DFT results

Compound & System & Functional & Remark & Result \\
\hline
a-GaZnO (Ga:Zn = 5:1) & Zn atom (bonded to 4 O; to 5 O without the defect; 2.63 Å from the defect) at an O vacancy (charge 0; the missing O was bonded to 2 Ga and 2 Zn; nearest metals Ga at 1.5 Å, Ga at 1.7 Å, Zn at 2.5 Å, Zn at 2.6 Å and Ga at 3.3 Å) & DFT-r2SCAN & such values missed their lab check; a learned potential made the glass & quadrupole coupling C_Q of ⁶⁷Zn 19.2 MHz; field-gradient asymmetry η 0.84 \\
H-covered 4H-SiC(0001) & reaction NH2(g) + H* → NH3(g) (abstraction by a radical) at a surface Si atom, 0.98 nm² cell & rev-vdW-DF2//r2SCAN+rVV10 & r2SCAN+rVV10 missed its lab check on barriers & activation barrier (from the adsorbed state) -0.07 eV; transition-state energy (relative to the separated reactants) -0.22 eV; reverse barrier (from the adsorbed products) 0.95 eV; overall barrier (largest rise from any state to a later one, desorption included) 0.14 eV \\